First-principles data

According to r2SCAN+rVV10, ordered VSi₀.₇₅Ge₀.₂₅S [I4̄2m] has a ΔHf of -0.60 eV/atom. According to r2SCAN+rVV10, MgCdZnTe₂Se [C2] (remark: doubtful: it includes the strain energy of another functional's geometry) has a ΔHf of -0.76 eV/atom. According to r2SCAN+SOC, TiVNb₆ [P4/mmm] (using the TiVMo₆ cell parameters) has a density of states N(E) averaged over approximately EF ± 0.2 eV of 1.418 states/eV per atom. According to DFT (r2SCAN), In₄Ga₂P₃As₃ [P3m1] has a lattice parameter a of 4.142 Å, a c-axis lattice parameter of 20.35 Å, a ρ of 5.032 g/cm³ and an average nearest-neighbor distance of 2.488 Å. According to DFT (r2SCAN), BaCrNiAs₂ [I4̄m2] (pressurized to 8 GPa) (remark: doubtful) has a volume of 19.1 Å3/atom. At the DFT (r2SCAN) level, Zn2Sb2O7 [C2/c] shows a conduction-band effective mass of 0.29 m_0. According to DFT (r2SCAN), ilmenite-type ZnSiO₃ has a mean phonon thermal conductivity κph at a temperature of 300 K of 12.89 W/mK, a 300 K lattice thermal conductivity (LTC) transverse to the c axis of 14.68 W/mK, a c-axis κ_lat at room temperature of 9.322 W/mK and a Tr(κL)/3 at room temperature with zero isotopic mass variance of 13.22 W/mK. According to DFT-PBEsol, ordered Al₀.₂₅In₀.₇₅As₀.₂₅Sb₀.₇₅ [Pmm2] has a Debye temperature derived from elastic moduli of 218.5 K. At the DFT-PBEsol level, ordered PbGe₁.₅Si₁.₅ [Amm2] shows a volume of 25.5 Å3/atom. According to DFT (r2SCAN), RbNaTe [P4/nmm] has a mean phonon thermal conductivity κph at a temperature of 300 K of 1.468 W/mK, a 300 K lattice thermal conductivity (LTC) transverse to the c axis of 1.674 W/mK, a c-axis κ_lat at room temperature of 1.056 W/mK and a Tr(κL)/3 at room temperature with zero isotopic mass variance of 1.481 W/mK. At the hybrid DFT (HSE06) level, Cd₂Sb₂O₇ [C2/m] shows a calculated E_gap of 2.73 eV. At the DFT (r2SCAN) level, NiCuAl [Cmcm] (remark: without LO-TO splitting) shows a highest Γ-point phonon frequency of 347 cm⁻¹. According to DSH+SOC, BaCu₂O₂ [I4₁/amd] (+2.25% shear deformation between [001] and [100]) has a calculated minimum direct band gap of 3.393 eV. At the DFT (r2SCAN) level, NaIBr₆ [R3̄] shows a ΔHf of -0.53 eV/atom. At the DFT (r2SCAN) level, HgZn₂Se₃ [C2] shows a min. optical phonon freq. at Γ (imag. as negative) of 40.45 cm⁻¹, a mean phonon thermal conductivity κph at a temperature of 300 K of 1.843 W/mK and a Tr(κL)/3 at room temperature with zero isotopic mass variance of 1.856 W/mK. According to hybrid DFT (HSE06), HfTi4NbN6 [P4/mmm] (remark: doubtful: it includes the strain energy of another functional's geometry) has a ΔHf of -1.67 eV/atom.